At the r2SCAN+rVV10 level, perovskite NdLuO3 (stress-free, space group Pnma) (remark: not checked against measurements) shows a mean bond length of Nd of 2.433 Å, a shortest bond of Nd of 2.324 Å, an effective coordination number of Nd of 5.7, a largest displacement of Nd from its ideal site of 0.35 Å, a mean bond length of Lu of 2.184 Å and a shortest bond of Lu of 2.167 Å.